1. H-terminated Si(001)-(2×1) under −1.5% biaxial strain, reaction H* + H* → H2(g) (recombinative desorption) with one atom from each of two neighbouring top atoms that aren't dimerised (SiH-H and SiH-H), 2.29 nm² cell: r2SCAN+rVV10 (remark: not checked against measurements) reaction energy with products at infinite separation 0.17 eV, ΔE(ads. products), pre-desorption reaction energy 0.14 eV, energy required to desorb the gaseous product 0.03 eV
2. bare Cu(111) surface, reaction [I]* + HfCp(NMe2)3 → NMe2* + [I]Hf(C5H5)(NMe2)2 (HfCp(NMe2)3 = (cyclopentadienyl)tris(dimethylamido)hafnium) at a full inhibitor layer of iodoethane (bound by EtI → C2H5* + I*; 2.7 per nm²), 1.48 nm² cell: rev-vdW-DF2//r2SCAN+rVV10 (remark: not checked against measurements) reaction energy including product desorption, relative to the separated reactants 1.06 eV